Simulation summary

We ran PET-OMAD-S (machine-learned potential) on Ti3Ga2 (P4/mbm) and found that its elastic stiffness coefficient c<sub>44</sub> is 99.68 GPa, its ν<sub>H</sub> is 0.245, its longitudinal acoustic velocity (polycrystalline average) is 6.060 km s⁻¹, its polycrystalline transverse sound velocity is 3.523 km s⁻¹ and its Θ<sub>D</sub> (elastic) is 462.2 K.

We ran SevenNet-l3i5+D3(BJ) (machine-learned potential) on C6H8In2O4 (P-1) and found that its formation energy per atom is -0.51 eV atom⁻¹.